Simulation summary

rev-vdW-DF2 run on the reaction CH2CH(CH2)O* → CH2CHCH2* + O* on Ir(111) (remark: this method missed its lab check) finished: activation energy from the adsorbed reactant = 1.11 eV
r2SCAN+rVV10//rev-vdW-DF2 run on elementary step CH2C(O)CHC(CH)O* + * → CH2C(O)CHC(C)O* + H* on Mo(321) (remark: the same calculation in rev-vdW-DF2 missed its lab check) finished: activation energy from the adsorbed reactant = 0.31 eV
rev-vdW-DF2 run on elementary step Ru(acac)2* → Ru(CH3C(O)CHC(CH2)O)(acac)* + H* over Ru(10-15), acac: acetylacetonate (remark: this method missed its lab check) finished: activation energy from the adsorbed reactant = 0.31 eV
RPBE//rev-vdW-DF2 run on the reaction BH3* → BH2* + H* on Rh(111) precovered with 23.8 B per nm², 1.01 nm² cell (remark: the surface itself rearranges; the layer rearranges into a lower form than its reference; an adsorbed state may be short-lived; the layer has a lower arrangement that the search missed; counts from the reactant's rearranged layer; the top may be too high, as its layer is in a higher form than the reactant's) finished: activation energy from the adsorbed reactant = 0.49 eV, transition-state energy relative to the separately adsorbed products = 0.45 eV